DFT-PBEsol run on rock-salt rubidium fluoride (space group No. 225), +2% uniaxial strain parallel to [110] finished: mass density = 3.906 g/cm^3, avg. NN distance rNN = 2.797 Å, shortest bond length from F to its first coordination sphere = 2.797 Å, maximum first-shell F–neighbour separation r_max = 2.818 Å, avg. transverse strain εT = -0.603 %; vs experiment: unstrained RbF (NaCl structure, Fm-3m): density 3.844 g/cm³ (298 K, X-ray density, X-ray diffraction)
DFT (r2SCAN) run on TaPd6Bi (space group P4/mmm) finished: mass density = 13.08 g/cm^3, avg. NN distance rNN = 2.755 Å, lattice parameter along the a axis = 4.001 Å, unit-cell parameter c = 8.158 Å, average distance from the Ta site to its 12 nearest neighbors = 2.763 Å
hybrid DFT (HSE06) run on Au1 Cl1 I2 K4 (space group No. 65) finished: mass density = 3.225 g/cm^3, avg. NN distance rNN = 3.402 Å
DFT-PBEsol run on Sn1 Te4 V2 (space group No. 12) finished: mass density = 7.090 g/cm^3, avg. NN distance rNN = 2.741 Å, lattice parameter along the a axis = 15.88 Å, lattice constant b = 3.574 Å, unit-cell parameter c = 6.285 Å, lattice parameter β (conventional cell) = 106.3 deg
r²SCAN+rVV10 run on Ge3 In2 Te6 (space group No. 166) finished: mass density = 6.370 g/cm^3, avg. NN distance rNN = 2.927 Å, lattice parameter along the a axis = 4.227 Å, unit-cell parameter c = 61.31 Å, average distance from the In site to its 6 nearest neighbors = 3.013 Å
DFT (r2SCAN) run on As2 In2 Sr1 (space group No. 166) finished: mass density = 5.423 g/cm^3, avg. NN distance rNN = 2.811 Å, lattice parameter along the a axis = 4.260 Å, unit-cell parameter c = 27.30 Å, average distance from the In site to its 4 nearest neighbors = 2.740 Å
DFT (r2SCAN) run on Al1 As2 In4 N3 (space group No. 8) finished: mass density = 6.087 g/cm^3, avg. NN distance rNN = 2.172 Å, lattice parameter along the a axis = 12.41 Å, lattice constant b = 3.717 Å, unit-cell parameter c = 9.385 Å, lattice parameter β (conventional cell) = 121.3 deg
DFT (r2SCAN) run on Ag2 Al1 Ga4 In1 La2 (space group No. 25) finished: mass density = 7.073 g/cm^3, avg. NN distance rNN = 2.721 Å, lattice parameter along the a axis = 4.369 Å, lattice constant b = 4.382 Å, unit-cell parameter c = 11.21 Å, average distance from the Ag site to its 5 nearest neighbors = 2.616 Å
hybrid DFT (HSE06) run on Pb2Ca2SbBiSe (space group I4mm) finished: mass density = 6.290 g/cm^3, avg. NN distance rNN = 2.937 Å, lattice parameter along the a axis = 4.964 Å, unit-cell parameter c = 19.38 Å, average distance from the Pb site to its first coordination shell = 3.508 Å
DFT (r2SCAN) run on K2 N6 Ta1 Zr1 (space group No. 225) finished: mass density = 4.800 g/cm^3, avg. NN distance rNN = 2.247 Å, lattice parameter along the a axis = 8.440 Å, average distance from the N site to its 2 nearest neighbors = 2.110 Å
DFT-PBEsol run on Hf1 Mo2 N4 V1 (space group No. 160) finished: mass density = 9.846 g/cm^3, avg. NN distance rNN = 2.091 Å, lattice parameter along the a axis = 3.092 Å, unit-cell parameter c = 29.16 Å, average distance from the Mo site to its 6 nearest neighbors = 2.188 Å
DFT (r2SCAN) run on Cr6 Ga1 Ge1 (space group No. 200), (001) in-plane biaxial strain of -1.2% finished: mass density = 8.188 g/cm^3, avg. NN distance rNN = 2.312 Å, shortest bond length from Ge to its first coordination sphere = 2.511 Å, maximum first-shell Ge–neighbour separation r_max = 2.543 Å, lattice strain Δd/d0 of the (001) planes = 0.773 %
DFT (r2SCAN) run on Al2 Fe1 Hg1 Rh4 (space group No. 123) finished: mass density = 10.54 g/cm^3, avg. NN distance rNN = 2.615 Å, lattice parameter along the a axis = 4.277 Å, unit-cell parameter c = 6.216 Å, average distance from the Hg site to its 8 nearest neighbors = 2.706 Å
DFT (r2SCAN) run on Nb1 Re1 (space group No. 65) finished: mass density = 14.38 g/cm^3, avg. NN distance rNN = 2.749 Å, lattice parameter along the a axis = 3.178 Å, lattice constant b = 4.519 Å, unit-cell parameter c = 4.487 Å, average distance from the Re site to its 8 nearest neighbors = 2.756 Å; vs experiment: Nb0.5Re0.5 (alloy, σ, P42/mnm): density 14.4 g/cm³
DFT-PBEsol run on SnGeAs2 (space group I-42d) finished: mass density = 5.945 g/cm^3, avg. NN distance rNN = 2.559 Å, lattice parameter along the a axis = 6.924 Å, unit-cell parameter c = 7.951 Å, average distance from the Sn site to its 4 nearest neighbors = 2.834 Å
DFT-PBEsol run on CrCo5 (space group Amm2) (remark: doubtful) finished: mass density = 9.371 g/cm^3, avg. NN distance rNN = 2.415 Å, lattice parameter along the a axis = 3.921 Å, lattice constant b = 2.456 Å, unit-cell parameter c = 12.76 Å, shortest Co–X distance (X any atom) = 2.410 Å